{"compound": "(110)-oriented Na₃Li₃Cl₄I₂ surface", "space_group": "P2/m, #10", "system": "slab thickness = 10.4 Å", "method": "HSE06@PBE", "theoretical smallest direct gap [eV]": 4.210}
{"compound": "BiSbSeTe2", "space_group": "P21/m", "method": "r2SCAN+D3(BJ)", "electron effective mass [m_e]": 0.10}
{"compound": "(110)-oriented SnSiO₄ surface", "space_group": "I4₁/amd, #141", "system": "slab thickness = 4.6 Å", "method": "GGA-PBEsol", "electron affinity [eV]": 6.21}
{"compound": "HfO₂", "space_group": "P4₂/nmc, #137", "method": "GGA-PBEsol", "lattice constant a [Å]": 3.567, "lattice constant c [Å]": 5.166}